## ZrPd6Cu [P4/mmm]
DFT-r2SCAN results
mean Bader basin volume (Zr): 12.1 Å³
mean Bader basin volume (Pd): 16.2 Å³
mean Bader basin volume (Cu): 11.8 Å³

## intermetallic SrPtAl3 [Pnma]
DFT-r2SCAN results
volume: 20 Å³ per atom

## Y2InGe2 [P4/mbm]
DFT-r2SCAN results
interband ε2 (0.5 eV): 31
interband ε2 (0.75 eV): 26
interband ε2 (1 eV): 29
interband ε2 (1.25 eV): 31
interband ε2 (1.5 eV): 26
interband ε2 (2 eV): 22

## Fe5Ge3O12 [Fdd2]
r2SCAN+U results
mean Bader charge (Fe): 1.69 e
mean Bader charge (Ge): 2.45 e
mean Bader charge (O): -1.32 e

## AgMn(SeO4)2 [P-1]
DFT-r2SCAN results
elastic constant (C11): 116 GPa
elastic constant (C12): 42.6 GPa
elastic constant (C13): 28.2 GPa
elastic constant (C22): 72.1 GPa
elastic constant (C23): 21.9 GPa
elastic constant (C33): 37.1 GPa

## nickel aluminum arsenide Ni6AlAs [P4/mmm]
DFT-r2SCAN results
quadrupole coupling size (As): 14.3 MHz
highest NQR line (As): 7.16 MHz

## calcium molybdenum oxide Ca3MoO6 [R-3]
DFT-r2SCAN results
electron density of states mass: 5.0 m_e
effective density of conduction states at 300 K: 2.8e+20 per cm³
distance to the next conduction band: 0.08 eV
hole mass: 5.3 m_e
hole density of states mass: 15 m_e
effective density of valence states at 300 K: 1.4e+21 per cm³

## La4InSnO [Cmcm]
DFT-r2SCAN results
field gradient Vzz (In): -3.49 ×10²¹ V/m²
field gradient's asymmetry (In): 0.63
quadrupole coupling size (In): 65.2 MHz
highest NQR line (In): 10.5 MHz
field gradient Vzz (Sn): -4.73 ×10²¹ V/m²
field gradient's asymmetry (Sn): 0.98